HSE06 hybrid DFT run on SnGe2Si3N8 (Imm2), P substituting for N (next to 2 Ge and 2 Si), 1 in 16 (remark: doubtful: it includes the strain energy of another functional's geometry) finished: ΔE_sub = 3.67 eV
HSE06 hybrid DFT run on GeCu2O4 (#15), Pb atom occupying a Ge lattice site, 1 in 4 finished: calculated largest E_g near the Fermi energy = 1.795 eV, calculated HOMO-LUMO gap = 1.795 eV, net magnetic moment of the simulation cell (spin only) = 0.000 μB, highest spin moment of any atom = 0.764 μB